First-principles data

Compound	Space group	Theory	Result
monoclinic zinc gold fluoride ZnAu2F8	C2/m, No. 12	HSE	computed least direct gap 3.58 eV; computed band gap with spin-orbit coupling 3.52 eV; computed least direct gap with spin-orbit coupling 3.54 eV
monoclinic CsAg2ClF2	P21/m, No. 11	r2SCAN+rVV10	volume 22.6 Å³/atom
rhombohedral V-Cr compound V12Cr	R-3m, No. 166	r2SCAN with spin–orbit coupling	orbital moments (spins along c, Cr) -0.005 μB; orbital moments (spins along a, Cr) -0.003 μB
tetragonal Pt-Cu-Ag compound Pt9Cu2Ag	P4/mmm, No. 123	r²SCAN	reflectance (450 nm) 68 %; reflectance (550 nm) 73 %; reflectance (633 nm) 74 %; reflectance (650 nm) 74 %
orthorhombic MgP6N12H4	Cmce, No. 64	r2SCAN with spin–orbit coupling	valence spin splitting 0.00 meV; valence spin splitting coefficient α 0.00 eV Å; conduction spin splitting 0.00 meV; conduction spin splitting coefficient α 0.00 eV Å
orthorhombic sodium lead plutonium fluoride Na2PbPuF8	Pmmm, No. 47	r2SCAN shifted to the HSE06 gap	computed onset above band gap 0.41 eV; onset of direct absorption at 10 per μm 6.67 eV; direct absorption at 589 nm 0.00 per μm; efficiency of an ideal solar cell 0.5 μm thick by direct absorption 9.4 %
Sc2Rh2GaAl3	Cm	r²SCAN	interband ε2 (0.5 eV) 58; interband ε2 (0.75 eV) 46; interband ε2 (1 eV) 28; interband ε2 (1.25 eV) 25; interband ε2 (1.5 eV) 22; interband ε2 (2 eV) 15
monoclinic strontium zirconium fluoride Sr2ZrF8	C2/m, No. 12	r²SCAN	hole mass (along b) 12 m_e; hole mass (at 6° from the normal to the ab plane) 18 m_e; hole mass (at 6° from a) 50 m_e
monoclinic Re3S4Br	P21/c, No. 14	r2SCAN shifted to the HSE06 gap	refractive index at long wavelengths 2.85; electronic permittivity 8.12; refractive index at 589 nm 3.15; birefringence at long wavelengths 0.146; birefringence at 589 nm 0.229; onset of direct absorption at 1 per μm 2.57 eV
tetragonal V-Ni-Ru compound V4NiRu5	P4/mmm, No. 123	r²SCAN	site moments (Ni) -0.48 μB
hexagonal CaAs2O6	P63/mcm, No. 193	r²SCAN	volume 11.6 Å³/atom
Ni2Ga	P-3m1	r²SCAN	formation energy -0.31 eV/atom
tetragonal cesium rubidium mercury fluoride CsRbHg2F8	I-4, No. 82	r²SCAN	sizes of spin moments (with spin-orbit coupling, Hg) 0.33 μB; sizes of spin moments (with spin-orbit coupling, F) 0.16 μB
Mg3Rh5B2	P4/mbm	r²SCAN	mean Bader basin volume (Mg) 5.3 Å³; mean Bader basin volume (Rh) 20.0 Å³; mean Bader basin volume (B) 7.2 Å³
tetragonal Hf-Ta-In compound Hf2TaIn	P4/mmm, No. 123	r²SCAN	electrons per atom (filled shells, Hf 5d) 3.0; band centre from the Fermi level (filled shells, Hf 5d) -1.62 eV; electrons per atom (filled shells, Ta 5d) 4.1; band centre from the Fermi level (filled shells, Ta 5d) -1.29 eV; electrons per atom (filled shells, In 5s) 1.1; band centre from the Fermi level (filled shells, In 5s) -6.11 eV
YPdAg2	I4/mmm	r²SCAN	width of hyperbolic range 0.00 eV; mean interband ε2 from 800 to 2500 nm 17
cubic molybdenum manganese iridium silicide MoMnIrSi	F-43m, No. 216	r²SCAN	electrons per atom (filled shells, Si 3p) 2.9; band centre from the Fermi level (filled shells, Si 3p) -4.86 eV
tetragonal Hf-Ti-Cu-Sn compound HfTiCu2Sn4	P4mm, No. 99	r²SCAN	quadrupole coupling size (Ti) 10.9 MHz; highest NQR line (Ti) 2.33 MHz; field gradient Vzz (Cu) 0.21 ×10²¹ V/m²; field gradient's asymmetry (Cu) 0.20; quadrupole coupling size (Cu) 1.11 MHz; highest NQR line (Cu) 0.557 MHz
rhombohedral AcMo(BO3)2	R-3, No. 148	r2SCAN+U	electrons per atom (filled shells, B 2p) 1.0; band centre from the valence band top (filled shells, B 2p) -5.75 eV; electrons per atom (filled shells, O 2p) 4.9; band centre from the valence band top (filled shells, O 2p) -4.10 eV
tetragonal Hf-Ni-Au compound HfNiAu	I4mm, No. 107	r²SCAN	states at the Fermi level 0.34 per eV per atom
L12-ordered AgAu3	-	r²SCAN	unscreened plasma energy of free electrons 8.29 eV; lowest plasmon 21.37 eV; plasmonic quality −ε1/ε2 at 633 nm 6.7; sunlight absorbed by an opaque piece 18 %; daylight through a 10 nm film 63 %; mean interband ε2 from 800 to 2500 nm 10
cubic rubidium manganese hydride Rb3MnH6	Fm-3m, No. 225	r2SCAN with spin–orbit coupling	orbital moments (spins along [1 1 −1], Mn) 0.072 μB; orbital moments (spins along [1 −1 0], Mn) 0.015 μB
trigonal barium yttrium zirconium oxide Ba3YZr2O9	P-3m1, No. 164	r²SCAN	plasma frequency 1.40 eV; rms Fermi velocity 1.80 ×10⁵ m/s; resistivity times mean free path 47.5 ×10⁻¹⁶ Ω m²; lowest plasma frequency 1.30 eV; highest plasma frequency 1.45 eV; resistivity times mean free path along best axis 44.9 ×10⁻¹⁶ Ω m²
monoclinic thallium cadmium indium chloride TlCd2InCl8	C2/m, No. 12	r2SCAN+rVV10 shifted to the HSE06 gap	onset of direct absorption at 1 per μm 3.92 eV; computed onset above band gap 0.33 eV; onset of direct absorption at 10 per μm 4.87 eV; direct absorption at 589 nm 0.00 per μm; efficiency of an ideal solar cell 0.5 μm thick by direct absorption 0.1 %
tetragonal Ca-Ir-Ga compound CaIr3Ga4	P4/mmm, No. 123	r²SCAN	interband ε2 (0.5 eV) 74; interband ε2 (0.75 eV) 61; interband ε2 (1 eV) 34; interband ε2 (1.25 eV) 25; interband ε2 (1.5 eV) 24; interband ε2 (2 eV) 18
Mg2Ru5AlP2	P4/mbm	r²SCAN	mean Bader basin volume (Mg) 5.5 Å³; mean Bader basin volume (Ru) 19.8 Å³; mean Bader basin volume (Al) 6.7 Å³; mean Bader basin volume (P) 12.7 Å³
monoclinic K2CaCu6O2(AsO4)4	C2, No. 5	r2SCAN+U	field gradient Vzz (K) 2.73 ×10²¹ V/m²; field gradient's asymmetry (K) 0.41; quadrupole coupling size (K) 3.98 MHz; highest NQR line (K) 2.05 MHz; field gradient Vzz (Ca) 3.49 ×10²¹ V/m²; field gradient's asymmetry (Ca) 0.16
trigonal Ba2H3Br	P-3m1, No. 164	r²SCAN	field gradient Vzz (Ba) 7.30 ×10²¹ V/m²; field gradient's asymmetry (Ba) 0.00; quadrupole coupling size (Ba) 41.6 MHz; highest NQR line (Ba) 20.8 MHz; field gradient Vzz (Br) 0.79 ×10²¹ V/m²; field gradient's asymmetry (Br) 0.00
tetragonal Sr-Au-Sn compound SrAu2Sn2	P4/nmm, No. 129	r²SCAN	plasma frequency 5.18 eV; rms Fermi velocity 8.51 ×10⁵ m/s; resistivity times mean free path 16.1 ×10⁻¹⁶ Ω m²; lowest plasma frequency 4.30 eV; highest plasma frequency 5.57 eV; resistivity times mean free path along best axis 13.7 ×10⁻¹⁶ Ω m²
triclinic C22H14F2	P-1, No. 2	r2SCAN+rVV10	nearest neighbours (C–H) 1.08 Å; nearest neighbours (C–F) 1.36 Å; nearest neighbours (C–C) 1.37 Å
orthorhombic Cu-Au-Ga compound Cu3Au4Ga	Cmmm, No. 65	r²SCAN	states at the Fermi level 0.29 per eV per atom
monoclinic ytterbium tungsten nitride YbWN3	C2/c, No. 15	HSE	computed least direct gap 2.90 eV